DFT results

According to r2SCAN, FeSr2H6 (Fm-3m, No. 225) has a high-frequency dielectric constant of 4.00, an ε0 − ε∞ of 5.65, an index of refraction (n) of 2.00, a birefringence of 0.000, a reflectance in the transparent region below the gap of 0.111 and a high-frequency polarizability α∞ of 12.1 Å³ per formula unit.